Simulation summary

HSE06 at r²SCAN's lattice gives a pair made of a P-for-N substitution and a Li-for-Ga substitution (PN–LiGa) in GaN (charge -2, C3v symmetry, local vibrational mode: the 3rd highest of 7, mostly of atoms other than the defect's Li, 2-fold degenerate) (remark: may lie within the host's longitudinal optical band) a vibrational frequency in the harmonic approximation of 753 cm^-1.

optB88-vdW//rev-vdW-DF2 gives an adlayer of NO on Si/Ti-terminated Ti5Si3(0001) (1.44 nm² cell) (remark: not checked against measurements; the surface itself rearranges; at best metastable in rev-vdW-DF2; the program warned about an electronic state; may be far too high, as forms that rebuild the surface were set aside) an adsorption energy per adsorbate averaged over the adlayer, 9.0 per square nanometre, negative if bound of -2.64 eV.